[r²SCAN+rVV10] clean (110) facet of Mo, reaction C8H20NSi* + H2 → SiMe2(nBu)(NMe2) + H* at a full inhibitor layer of butyl(dimethylamino)dimethylsilane (bound by SiMe2(nBu)(NMe2) → SiC8H20N* + ½ H2; 2.0 per nm²), 1.54 nm² supercell: H–C separation at the saddle point for the bond that forms = 1.37 angstrom, transition-state distance of the cleaved H-H bond = 2.93 angstrom, C-Mo interatomic distance at the TS geometry (shorter of two bonds broken in the reaction) = 2.44 angstrom, carbon–molybdenum distance in the transition state for the longer of the two such bonds broken in the reaction = 2.68 angstrom, dTS(N–Mo) of the bond cleaved in the reaction = 2.56 angstrom, lower bound on the imaginary frequency of the transition state = 1048 cm^-1
[r²SCAN+rVV10] AlN(0001), with NH2 on three in four of the top Al atoms and NH3 on the rest, carrying the product of Ru(chd)(CO)3 → Ru(chd)(CO)2* + CO, reaction Ru(chd)(CO)2* + H2 → RuH(CO)2(chd·H)*, 1.00 nm² cell (remark: the polar slab has an unscreened field; the surface rearranged as it relaxed): H–C separation at the saddle point for the bond that forms = 1.55 angstrom, Ru–H separation at the saddle point for the bond that forms = 1.72 angstrom, transition-state distance of the cleaved H-H bond = 1.10 angstrom, lower bound on the imaginary frequency of the transition state = 1030 cm^-1
[r²SCAN+rVV10] methylated amorphous SiO2 (a model of SiOCH), with 2.8 Si-CH3 and 1.4 OH per nm², carrying the product of O-H* + CoCp2 → O-Co(C5H5)* + CpH, reaction Co(C5H5)* + H2 → CoH* + CpH, 1.45 nm² supercell (remark: one patch of a glass that a learned potential made; the precursor's own reaction is doubtful; the slab may have a lower form): H–C separation at the saddle point for the bond that forms = 1.46 angstrom, Co–H separation at the saddle point for the bond that forms = 1.45 angstrom, transition-state distance of the cleaved H-H bond = 2.02 angstrom, smallest of the 5 scissile cobalt–carbon bond distances at the transition state = 2.04 angstrom, longest of the 5 scissile Co–C bond lengths in the TS geometry = 2.14 angstrom, lower bound on the imaginary frequency of the transition state = 613 cm^-1
[r²SCAN+rVV10] rutile SnO2(110) bearing 4.7 on-top (terminal) OH and 4.7 bridging OH per square nanometre, reaction O-H* + Ru(tmm)(CO)3 → O-Ru(CO)3(tmm·H)* (Ru(tmm)(CO)3 = tricarbonyl(trimethylenemethane)ruthenium), 1.29 nm² supercell (remark: other bonds change too; sensitive to the slab's thickness): H–C separation at the saddle point for the bond that forms = 1.27 angstrom, Ru–O separation at the saddle point for the bond that forms = 3.24 angstrom, dTS(O–H) of the bond cleaved in the reaction = 1.57 angstrom, lower bound on the imaginary frequency of the transition state = 342 cm^-1
[r²SCAN+rVV10] clean (0001) facet of Ru, reaction C4H11OSi* + H2 → SiMe3(OMe) + H* at a full inhibitor layer of methoxytrimethylsilane (bound by SiMe3(OMe) → SiC4H11O* + ½ H2; 2.5 per nm²), 1.57 nm² supercell (remark: some of the layer's molecules broke further as it was packed): H–C separation at the saddle point for the bond that forms = 1.52 angstrom, transition-state distance of the cleaved H-H bond = 2.28 angstrom, smallest of the 3 scissile carbon–ruthenium bond distances at the transition state = 2.29 angstrom, longest of the 3 scissile C–Ru bond lengths in the TS geometry = 3.41 angstrom, dTS(O–Ru) of the bond cleaved in the reaction = 2.56 angstrom, lower bound on the imaginary frequency of the transition state = 1066 cm^-1
[r²SCAN+rVV10] disordered RuO2 layer on Ru(0001), with 3.8 OH per nm² (a model of ruthenium's native oxide), reaction O-H* + Ru(chd)(CO)3 → O-Ru(CO)3(chd·H)* (Ru(chd)(CO)3 = tricarbonyl(1,3-cyclohexadiene)ruthenium), 1.57 nm² supercell (remark: one patch of a glass that a learned potential made; other bonds change too): H–C separation at the saddle point for the bond that forms = 1.30 angstrom, Ru–O separation at the saddle point for the bond that forms = 2.01 angstrom, dTS(O–H) of the bond cleaved in the reaction = 1.30 angstrom, lower bound on the imaginary frequency of the transition state = 1350 cm^-1